| compound | system | method | remark | result |
|---|---|---|---|---|
| interstitial O$_2$ in a-In$_2$O$_3$ | void-adjacent site, q = 0 geometry: triplet O$_2$, no metal bond on one O, d(O–In) = 2.62 Å for the other, E$_F$ = E$_{CBM}$, referenced to gas-phase O$_2$ | HSE | a learned potential made the glass; not checked against measurements, and a related check on crystals missed; without dispersion; one site in one model | formation energy (charge 0) 1.40 eV; formation energy (charge -1) 1.40 eV; formation energy (charge -2) 0.88 eV |
| a-Al$_2$O$_3$ with an OH site density of 7.2 sites/nm² | reaction O-H* + MoOF4 → O-MoOF3* + HF at a full inhibitor layer of bis(dimethylamino)dimethylsilane (bound by SiMe2(NMe2)2 + H* → SiC4H12N* + C2H7N; 1.8 per nm²), 1.11 nm² slab cell, gas phase at 10 Pa | transition-state theory on rev-vdW-DF2//r²SCAN+rVV10 | not checked against measurements; a higher saddle may lie on the way; one patch of a glass that a learned potential made; the slab has a lower form; with estimated vibrations | Arrhenius activation energy of the reaction from the adsorbed state (400 °C) 0.34 eV; log10 of the rate constant of the reaction from the adsorbed state in s⁻¹ (400 °C) 10.7; log10 of the reverse rate constant in s⁻¹ (400 °C) 10.5; log10 of the reaction probability per collision (400 °C) -0.1 |